Ti6ZnAs2 (titanium zinc arsenide) [P-62m] | r²SCAN+D3(BJ) | average DOS within approximately ±0.2 eV of the Fermi level: 0.650 states/eV per atom
orthorhombic AgCNS [Pnnm], Bi_{S}, substitution level 1/8 | TM (remark: doubtful: it includes the strain energy of another functional's geometry) | substitutional energy: 1.98 eV
Cs2InCl5 (cesium indium chloride) [I4mm] | TPSS (remark: doubtful: it includes the strain energy of another functional's geometry) | E_f: -1.65 eV atom⁻¹
intermetallic Sr2CaAu2 [P4/mbm], (101) face, thickness t = 11.8 Å | BLYP | electron work function: 1.44 eV
CaIr2O6 (calcium iridium oxide) [P-31m], (10-11) face, thickness t = 9.9 Å | r²SCAN (remark: doubtful) | electron affinity: 5.24 eV
In6NAs5 [Cm], S_{As} (site 2 of 3), substitution level 1/15 | r²SCAN | cell length a: 7.225 angstrom | lattice parameter b: 12.58 angstrom | unit-cell edge length c: 7.201 angstrom | avg. dopant–NN distance (4 neighbors): 2.664 angstrom | relative change in mean atomic volume: 0.064 %
intermetallic Ti5Ni6Al [Immm], (001) face, thickness t = 6.0 Å | vdW-DF2 | electron work function: 4.08 eV
BaZrP2 (barium zirconium phosphide) [R-3m] | GGA-PBEsol (remark: without LO-TO splitting) | maximum zone-center phonon frequency (no LO-TO splitting): 311 cm^-1
ordered MoSe1.5Te0.5 [Pm], neutral Va_{Se} (site 1 of 3), 24-atom host supercell, chemical potentials taken from the elemental phases | HSE06+D3(BJ) (remark: doubtful: it includes the strain energy of another functional's geometry) | E_f: 4.04 eV
CaNiSiGe2 [I4mm] | GGA-PBEsol | min. optical phonon freq. at Γ (imag. as negative): 129.0 cm^-1
ordered Hg0.6Zn0.4Te [R3m] | GGA-PBEsol | E_f: -0.23 eV atom⁻¹
MgCd2S2Te [Cm] | GGA-PBEsol | G_VRH: 15.77 GPa | VRH-averaged elastic modulus E: 43.00 GPa | Poisson's ratio from the Hill-averaged bulk and shear moduli: 0.363 | longitudinal sound velocity vl (polycrystalline): 4.029 km s⁻¹ | aggregate shear-wave velocity VS: 1.869 km s⁻¹ | ΘD (elastic): 208.8 K
diiron carbide, thin film exposing the (010) face, roughly 10 Å in thickness, outermost Fe sites occupied by Cr | HSE (remark: doubtful) | electron work function: 4.37 eV
CoPd4Al5 [P4/mmm], (110) surface, 6.3 Å film | r²SCAN (remark: doubtful) | electron work function: 4.82 eV
V3GaO8 (vanadium gallium oxide) [P1] | HSE (remark: doubtful) | computed widest gap in the density of states around EF: 0.868 eV
intermetallic V11Fe [Immm], (001) face, thickness t = 6.2 Å | r²SCAN | surface energy: 2.89 J/m^2
BaZn2SiGeO7 [P21/m] | r²SCAN | enthalpy of mixing ΔH_mix from the Cmcm end members BaZn2Si2O7 and BaZn2Ge2O7: 0.312 meV atom⁻¹
MgV4AlC2 (magnesium vanadium aluminum carbide) [P-6m2], (11-20) face, thickness t = 7.3 Å | r²SCAN+D3(BJ) | average DOS within approximately ±0.2 eV of the Fermi level: 0.715 states/eV per atom
KMnTe2 [I-4m2], (100) surface, 4.3 Å film | r²SCAN | electron work function: 5.00 eV
ordered K0.5Rb1.5Al2As2O [P1] | SevenNet-0+D3(BJ) (machine-learned potential) | compression modulus: 24 GPa
CsNaHgTe2 [C2/m], neutral Cs vacancy, 30-atom cell, from the pure elements | r²SCAN+D4 (remark: doubtful: it includes the strain energy of another functional's geometry) | E_f: 3.76 eV
TiNi6Ge (titanium nickel germanide) [P4/mmm] | HISS | average DOS within approximately ±0.4 eV of the Fermi level: 0.223 states/eV per atom
intermetallic IrAu2Zn5 [I4/mmm], (100) face, thickness t = 6.0 Å | HSE | average DOS within approximately ±0.2 eV of the Fermi level: 0.220 states/eV per atom
enargite-type Cu3SbS4, Pd_{Sb}, substitution level 1/4 | r²SCAN | average DOS within approximately ±0.4 eV of the Fermi level: 0.349 states/eV per atom
intermetallic Ag2Cu3 [P4/mmm], (100) face, thickness t = 4.2 Å | GGA-PBEsol | surface energy: 1.52 J/m^2
tin monotelluride [P-3m1], neutral Va_{Sn}, cell size N_atoms = 36 | HSE | average DOS within approximately ±0.4 eV of the Fermi level: 0.198 states/eV per atom
intermetallic Ba6NiCu [P-31c], Zn_{Ni}, substitution level 1/4 | PBEsol+DMFT | largest lasting magnetic moment of any d shell in the paramagnetic regime: 0.010 μB | largest instantaneous d-electron local moment: 0.798 μB
In2GaAlN4 [Amm2], neutral N vacancy (next to 2 Ga and 2 In), 32-atom cell | GGA-PBEsol | computed widest gap in the density of states around EF: 1.537 eV | computed E_LUMO − E_HOMO: 0.000 eV
disilicon carbide [Cm], N_{C} (site 1 of 4), substitution level 1/12 | DFT-LDA (remark: doubtful: it includes the strain energy of another functional's geometry) | substitutional energy: -0.59 eV
Ni5Si (nickel silicide), thin film exposing the (010) face, approximately 11 Å thick | HSE12s (remark: doubtful) | electron work function: 3.89 eV
intermetallic Rh3Sn [P63/mmc], neutral Rh_{Sn}, 24-atom cell, Sn-rich growth conditions | r²SCAN | E_f: 1.91 eV
ZrNbCu2Si4 (zirconium niobium copper silicide) [P4mm], neutral Si_{Cu}, 32-atom host supercell, chemical potentials taken from the elemental phases | PET-OMat-S (machine-learned potential) | E_f: 0.69 eV